Q: What does HSE06 give for a C atom (bonded to 1 C at 1.67 Å and 3 Si at 1.89 to 1.92 Å; 0.0 Å from the defect's centre; at the interface at the Si face (0001) of 4H-SiC) at a C dangling bond (backed by three Si, a C adatom over a second-layer C) (charge +1; at the interface at the Si face (0001) of 4H-SiC) in a stack of nitrided SiO2 on the polar faces of 4H-SiC (remark: one small model of the interface)?
A: The intrinsic-atomic-orbital (IAO) charge of C (ground state) is -0.65 e.